Calculated properties

Calculations on a (100) film of InSb (about 14 Å thick, with As for the outermost Sb) with PBEsol yield a density of states within about 0.2 eV of the Fermi energy of 0.435 states/eV per atom. Calculations on the (001) surface of MnP-type NiSi (space group Pnma) (11.0 Å film) with revPBE yield a density of states within about 0.2 eV of the Fermi energy of 0.378 states/eV per atom. With r2SCAN, we obtain for the (010) surface of WMo3 (space group Immm) (6.7 Å film) a density of states within about 0.2 eV of the Fermi energy of 0.877 states/eV per atom. Calculations on the (010) surface plane of monoclinic PtNiGe2 (space group P21/m, No. 11) (3.6 Å film) with r2SCAN+rVV10 yield a density of states within about 0.2 eV of the Fermi energy of 0.446 states/eV per atom.